Simulation summary

- free-standing (-111) slab of monoclinic (P21/c) HfO2 with 3 cation layers, surface oxygen replaced by fluorine (2 F per O), 4 O exchanged per side per 44 Å²: one-shot HSE06 on r²SCAN+rVV10 orbitals and geometries (remark: not checked against measurements; the k-mesh can miss a band edge) electron affinity from the bulk CBM, averaged over both surfaces 4.85 eV